Computed values

- Sn₂Pb₃S₃Se₂ in #107, (1 1 0) surface, 11.8 Å film: r²SCAN calculated direct band gap 1.485 eV
- SnPbSSe in #160, (11-20) surface, 6.3 Å film: MS1 (remark: doubtful: the cells may differ in a second way, such as a distortion that only some of them made, so their differences needn't come from the stated change) calculated direct band gap 0.822 eV
- NaBaHgBi in F-43m: HISS+SOC calculated direct band gap 0.809 eV
- Al₂AsSb in #166, (0 1 0) surface, 3.8 Å film: HSE06 (remark: doubtful) calculated direct band gap 0.728 eV
- calcium hexafluorotitanate in #12, (0 1 0) surface, 11.6 Å film: HSE06 calculated direct band gap 6.077 eV
- double perovskite NbLa₂LiO₆, (0 1 0) surface, 8.6 Å film: HISS calculated direct band gap 5.528 eV
- AlGaSrSe₄ in #125: r2SCAN+rVV10 calculated direct band gap 2.595 eV
- Y₂MgBaO₅ in #71, (1 0 0) surface, 7.5 Å film: mBEEF calculated direct band gap 2.836 eV
- Sn₂SSe₃ in #8: HSE06+D3 calculated direct band gap 1.712 eV
- AuCuCs₂I₆ in #139, (1 0 0) surface, 16.1 Å film: HISS calculated direct band gap 1.885 eV
- Sb₃AsSe₆ in #11, two-dimensional crystal, 1 layer: HISS calculated direct band gap 1.413 eV, directionally averaged hole effective mass (harmonic mean) 1.441 m_e
- Cu₃TlSe₂ in #12, (1 0 0) surface, 13.8 Å film: HISS+SOC calculated direct band gap 1.267 eV
- PtSnO₄ in #109, (1 1 0) surface, 4.6 Å film: HISS+SOC calculated direct band gap 2.942 eV
- ZnHgMg₂Se₄ in #121: N12 calculated direct band gap 1.237 eV
- Rb2TeO2F4 in I4/m, (101) surface, 10.2 Å film: HISS+SOC calculated direct band gap 6.478 eV
- platinum diselenide in #166, two-dimensional crystal, 2 layers: HSEsol calculated direct band gap 1.752 eV
- Ga₄InSb₅ in #82, (1 0 0) surface, 14.7 Å film: HISS+SOC calculated direct band gap 1.294 eV
- ZnIrTaMg in #216: HISS calculated direct band gap 1.397 eV
- SnSiO₄ in #65, (0 1 0) surface, 6.4 Å film: HSE06@PBE calculated direct band gap 3.499 eV
- Cu₂Tl₂GeTe₄ in #42, (1 1 0) surface, 12.4 Å film: PBEsol calculated direct band gap 0.542 eV
- beta-germanium(IV) nitride in #176: r²SCAN calculated direct band gap 2.607 eV
- Sn₃Zr₂S₇Se₃ in #8, two-dimensional crystal, 1 layer: r2SCAN+D3(BJ) calculated direct band gap 1.500 eV
- tin ditelluride in #205, (1 1 0) surface, 7.9 Å film: vdW-DF3-opt2 (remark: doubtful: the gap is so narrow that the bands may be crossed or inverted) calculated direct band gap 0.292 eV
- Ga₄BNP₄ in #8, (0 1 0) surface, 7.2 Å film: OFR2 calculated direct band gap 1.222 eV